hydroxylated monoclinic ZrO2(-111) with 4.5 bridging OH nm⁻², reaction Zr(NMe2)4 → Zr(NMe2)3* + NMe2* (Zr(NMe2)4 = tetrakis(dimethylamido)zirconium) at a full inhibitor layer of acetic acid (bound by AcOH + OH* → C2H3O2* + H2O; 4.5 per nm²), less one molecule per cell,, supercell area of 1.33 nm² by rev-vdW-DF2//r²SCAN+rVV10 (remark: not checked against measurements; from a constrained structure, not a true saddle) → ΔE‡ relative to the separated reactants 0.31 eV, activation barrier from the adsorbed state 1.14 eV, ΔE_TS = E_TS(with inhibitor) − E_TS(without inhibitor), best site on each surface 1.36 eV
gas-phase ion-pair formation e⁻ + Mo(NtBu)Cl → MoCl⁻ + NtBu⁺ (rearranged) + e⁻ by PBE0-D3(BJ)//ωB97X-D3(BJ) (remark: not checked against measurements; a ground state's spin is unsure) → 0 K thermochemical threshold energy 9.27 eV
helium–beryllium neutral-atom pair in isolation, ΔE = E_pair − ΣE_atom, lowest electronic state identified by scalar-relativistic Hartree-Fock (remark: not checked against measurements) → interatomic potential at 1.2 Å 2.681 eV, interatomic potential at 1.3 Å 2.295 eV, interatomic potential at 1.4 Å 1.931 eV, interatomic potential at 1.5 Å 1.635 eV, interatomic potential at 1.6 Å 1.381 eV, interatomic potential at 1.8 Å 0.962 eV
CH3CH2CH2CH* on Rh(111) by optB88-vdW//rev-vdW-DF2 (remark: the same calculation in rev-vdW-DF2 missed its lab check; some starts fell apart, so it may be short-lived) → E_f (vs. CH4(g), H2(g)) 2.23 eV
WC (space group P-6m2), Co migration by the vacancy mechanism, on W's site, paired with a vacancy of W by r2SCAN (remark: not checked against measurements) → impurity–vacancy binding energy (positive if attractive) 0.33 eV
wurtzite-phase AlN in which 12.5% of the cations are replaced by magnesium and 12.5% by hafnium, with the substituents filling neighboring basal cation layers one by one, unstrained Al36Mg6Hf6N48 supercell by HSE06 (remark: the same calculation in r2SCAN+rVV10 missed its lab check) → kt² 6.1 %
gas-phase reaction WCl5 + Si(OCH3)(OSiH3)3 → W(OSi(OSiH3)3)Cl4 + CH3Cl, second reactant: a molecular model of a methoxy group; surface modeled: silica by ωB97M-V//ωB97X-D3(BJ) (remark: not checked against measurements; strong spin-orbit coupling is left out) → transition-state enthalpy at 298 K (relative to the separated reactants, doublet path, step 2 of 2) 84.2 kJ/mol
Pd3SrO4 (space group Pm-3n), r2SCAN-relaxed structure by PBEsol + Boltzmann transport with a constant mean free path (remark: not checked against measurements; it has a gap, or nearly one, in some functional, so may be no metal) → orbital MR (B ⊥ I, Bλ = 100 T nm, three-axis average) 3.6 %, orbital MR (B ⊥ I, Bλ = 1000 T nm, three-axis average) 140 %, ordinary (orbital) longitudinal magnetoresistance averaged over three axes at a field–mean-free-path product of 100 T nm 1.4 %, ordinary (orbital) longitudinal magnetoresistance averaged over three axes at a field–mean-free-path product of 1000 T nm 23 %
amorphous phase of InGaZnO4 (3 K/ps quench), O atom (of those within 4 Å) whose 1s level changes most at an O vacancy holding one H (charge -1; with two electrons trapped on metals) by HSE06 on r²SCAN geometries (remark: such values missed their lab check; a learned potential made the glass; some sites may ionize in a larger cell; some sites include a lasting rearrangement of the glass; most sites are probably less stable than at charge +1) → mean absolute ¹⁷O NQCC (C_Q) of 19 oxygen sites 4.46 MHz, minimum magnitude of the ¹⁷O quadrupolar coupling constant C_Q over 19 sites 2.16 MHz, largest absolute ¹⁷O NQCC (C_Q) of 19 oxygen sites 6.47 MHz, 1σ spread in the magnitude of C_Q(¹⁷O) across 19 sites 1.34 MHz
ZB AlN containing 25% magnesium and 25% zirconium (cation basis), stress-free, Al24Mg12Zr12N48 SQS supercell, one configuration by r²SCAN+rVV10 → Bader charge of Al (average) 2.48 e, Bader charge of Zr (average) 2.25 e, Bader charge of Mg (average) 1.69 e, Bader charge of N (average) -2.22 e
Sc-doped wurtzite GaN with Sc on 50% of cation sites, biaxially strained (+2%) (0001) film, single Ga24Sc24N48 SQS, coherent polarization reversal through the layered hexagonal phase by r²SCAN+rVV10 → P_sp (half the switching charge along c) 81.9 μC/cm2, mean anion shift relative to the cation sublattice 0.798 Å, effective charge per anion over the polarisation reversal path -3.24 e
an isolated pair of neutral Ti and Ag atoms, lowest electronic state found by scalar-relativistic r²SCAN → E(HOMO) at a distance of 1.2 Å -3.44 eV, E(HOMO) at a distance of 1.3 Å -3.35 eV, E(HOMO) at a distance of 1.4 Å -3.45 eV, E(HOMO) at a distance of 1.5 Å -3.45 eV, E(HOMO) at a distance of 1.6 Å -3.39 eV, E(HOMO) at a distance of 1.8 Å -3.64 eV
gaseous AsOI2, name: diiodooxoarsenic by PBE0-D3(BJ)//ωB97X-D3(BJ) (remark: not checked against measurements; probably a little low, as the bonds to iodine come out too short) → E(neutral) − E(anion) with both at the neutral equilibrium geometry 3.44 eV, vertical electron detachment energy of the anion 4.11 eV
an isolated pair of neutral In and I atoms, lowest electronic state found, head-on collision, by centre-of-mass energy by scalar-relativistic LDA (remark: not checked against measurements) → minimum interatomic separation R_min in a collision at 1 eV 2.003 Å, minimum interatomic separation R_min in a collision at 3 eV 1.927 Å, minimum interatomic separation R_min in a collision at 10 eV 1.760 Å, minimum interatomic separation R_min in a collision at 30 eV 1.531 Å, minimum interatomic separation R_min in a collision at 100 eV 1.245 Å, minimum interatomic separation R_min in a collision at 300 eV 0.996 Å
gas-phase electron-impact dissociative ionization AsH2I + e⁻ → I⁺ + AsH2 + 2e⁻ by ωB97M-V//ωB97X-D3(BJ) (remark: not checked against measurements) → 0 K thermochemical threshold energy 12.27 eV
monoclinic hafnia, Sr_Hf, spin state with total moment 2 μB for defect charge +2 and 1 μB for defect charge +1, metastable form of the defect at charge +2 by HSE06 → mass-weighted lattice relaxation ΔQ between the +2 and +1 charge states 3.60 amu^½ Å, maximum atomic displacement between charge states +2 and +1 0.22 Å
CH3C/Ru(0001), A = 1.02 nm² by rev-vdW-DF2 (remark: a forced packing, past saturation) → average formation energy per adsorbate at a coverage of 12.8 nm⁻², relative to gas-phase CH4 and H2 1.95 eV
amorphous indium-gallium oxide (3:1 In:Ga), O atom (bonded to 3 In; 2.72 Å from the defect) at an O vacancy (charge +2; the missing O was bonded to 3 In; nearest metals In at 2.2 Å, In at 2.3 Å, In at 2.3 Å, In at 3.6 Å and In at 3.6 Å) by r2SCAN (remark: not checked against measurements; a learned potential made the glass; without the cell's charged background, about 0.2 eV higher per unit of positive charge; with the core hole its sign may differ) → O 1s XPS binding energy shift (initial-state approximation) referenced to the mean of all O sites in the defect-free film 0.03 eV, change in the atom's initial-state O 1s binding energy on introducing the defect 0.07 eV
SiHF2* dissociation to SiHF* + F* on Ni-terminated δ-Ni2Si(100) (cell axes ordered b < a < c) by rev-vdW-DF2 → d_TS(F-Si), breaking bond 2.21 Å, magnitude of the imaginary vibrational wavenumber at the saddle point, slab kept rigid 169 1/cm, net Bader charge of the adsorbate at the transition state -0.42 e, ZPE correction to the forward barrier -0.04 eV
O vacancy near the interface of orthorhombic Hf0.5Zr0.5O2(100) on amorphous SiO2, site bonded to 1 Hf and 2 Zr, 5.9 Å on the orthorhombic Hf0.5Zr0.5O2 side of interface 1 by HSE06 (remark: one site in one model; this method missed its lab check) → ε(+2/+1) − E_VBM (orthorhombic Hf0.5Zr0.5O2) 3.64 eV, transition level below conduction band of orthorhombic Hf0.5Zr0.5O2 (+2/+1) 1.93 eV, +2/+1 CTL referenced to the VBM of amorphous SiO2 4.29 eV, trap depth below the conduction band of amorphous SiO2, +2/+1 transition 3.18 eV, ε(+1/0) − E_VBM (orthorhombic Hf0.5Zr0.5O2) 4.08 eV, transition level below conduction band of orthorhombic Hf0.5Zr0.5O2 (+1/0) 1.49 eV
O-vacancy defect in an a-In-Zn-O film composition of In:Zn = 1:2 (atomic), sample #3 (156 atoms), Fermi level at the CBM, relative to ½O2 by HISS (remark: a learned potential made the glass; not checked against measurements) → formation energy of the most stable site plus percolation barrier for migration, charge +2 3.72 eV
short-circuited SrRuO3/BaTiO3/SrRuO3 (001) capacitor with a tetragonal P4mm film and SrO-terminated electrodes, 25 cation planes thick, ending in TiO2, cubic perovskite SrRuO3 strained to fit the film, abrupt single-domain model, at the interface that the polarization points away from by r²SCAN+rVV10 (remark: not checked against measurements) → interface distance d from the film's terminal cations to the electrode's first atomic layer 1.96 Å, first-layer buckling of the electrode 0.09 Å, QTAIM charge per unit area on the closer half of the electrode 1.72 e/nm², ⟨q_Bader⟩ of the film's outermost O atoms -1.31 e, maximum protrusion of film oxygen beyond the film's outermost cations 0.11 Å
β-Si3N4 (space group P63/m), Si on N's site, on the N site with 3 Si neighbours at a mean 1.73 Å, net spin 1 μB at charge +2 and 0 μB at charge +1 by HSE06 + one-dimensional multiphonon theory (remark: such values missed their lab check badly, and real capture can be far faster) → σ_p (direct multiphonon, 300 K, q = +1) 7e-23 cm², σ_p (direct multiphonon, 150 K, q = +1) 3.9e-24 cm², σ_p (direct multiphonon, 450 K, q = +1) 3.2e-22 cm², C_p (300 K, direct multiphonon capture, defect charge q = +1 before capture) 8.1e-16 cm³/s, E_a of the hole-capture cross-section σ_p(T) around 300 K (initial charge state q = +1) 0.10 eV
amorphous gallium-zinc oxide (1:1 Ga:Zn), Zn atom (with a share of the trapped electrons; neighbours O at 1.87, 1.91 and 2.28 Å; nearest metal Ga at 2.51 Å; 1.9 Å from the defect) at an O vacancy holding one H (charge -1; as H on metal; the missing O was bonded to 2 Ga and 2 Zn; nearest metals Ga at 1.5 Å, Ga at 1.6 Å, Zn at 1.9 Å, Zn at 2.4 Å and Zn at 2.9 Å) by HSE06 ΔSCF on r²SCAN geometries (remark: not checked against measurements; a learned potential made the glass; metals trap two of the electrons, and in HSE06 such forms are almost never as stable as charge +1; without the cell's charged background, about 0.2 eV higher per unit of positive charge) → Zn 2p XPS binding energy shift vs. the mean over Zn atoms in the defect-free film -0.23 eV